DFT results

When platinum substituting for iron (next to 4 B, 6 Co, 4 Fe and 1 Ni) in Fe3Co4NiB4 [Amm2] (1-in-9 replacement) is calculated with PBEsol, the density of states within about 0.4 eV of the Fermi level is 0.925 states/eV per atom, the spin polarisation near the Fermi level is -36.58 %, the net spin moment of the cell is 25.77 μB and the largest spin moment on one atom is 2.087 μB.
When lithium substituting for silver (site 3 of 4) in Pt3Ag2 [P1] (1-in-12 replacement) is calculated with PBEsol, the density of states within about 0.4 eV of the Fermi level is 0.845 states/eV per atom.
When yttrium substituting for platinum in fluorite-type PtSn2 (1-in-8 replacement) is calculated with r²SCAN, the density of states within about 0.4 eV of the Fermi level is 0.371 states/eV per atom.
We ran r²SCAN on LiZn3Sc8Ni4 [I4/mmm] and found that its density of states within about 0.4 eV of the Fermi level is 0.658 states/eV per atom and its energy of mixing from LiSc2Ni and ZnSc2Ni in the P4/mmm structure is -7.062 meV/atom.